Calculated properties

DFT-r2SCAN predicts that Ta4W3Al [Pmmm] has a DOS(EF) (with SOC) of 0.50 per eV per atom and a cohesive energy with SOC of 7.20 eV/atom.

DFT-r2SCAN gives Sr3Ca2Rh2 [C2/m] a volume-normalized absorption cross section of a small nanosphere in water (400–700 nm) of 29 μm²/μm³ and a volume-normalized absorption cross section of a small nanosphere in water (700–1350 nm) of 7.6 μm²/μm³.

DFT-HSE06 gives Pr3RuI3 [P2_1/m] (remark: 4f levels left out) a theoretical VBM–CBM gap of 0.17 eV.

r2SCAN+rVV10 predicts that C5H3ClN2O2 [P2_1/c] has a C–H nearest-neighbor distance of 1.08 Å, an O–N nearest-neighbor distance of 1.22 Å, a C–N nearest-neighbor distance of 1.32 Å, a smallest carbon–carbon separation d_min of 1.38 Å and a C–Cl nearest-neighbor distance of 1.73 Å.